Simulation summary

Calculations on a free-standing (001) slab of monoclinic (P21/c) Hf0.5Zr0.5O2 with 6 cation layers (Hf–Zr plane-alternated film, 2×1 periodicity, bare, 2 La_Hf and 1 V_O per cell of area 53 Å², dopants in the surface cation layer on the lower-vacuum-level side of the undoped film) with one-shot HSE06 on r²SCAN+rVV10 orbitals and geometries (remark: the same calculation in r2SCAN+rVV10 missed its lab check; includes a lasting rearrangement of the host) yield a segregation energy from the film's middle (negative if favorable) of -1.215 eV per La.

With r²SCAN+rVV10, we obtain for a free-standing (111) slab of monoclinic (P21/c) HfO2 with 6 cation layers (clean surfaces, 2 La substituting for Hf and 1 O vacancy per 49 Å² cell, dopants in the subsurface (second) cation layer) (remark: this method missed its lab check) a segregation energy from the film's middle (negative if favorable) of -0.734 eV per La.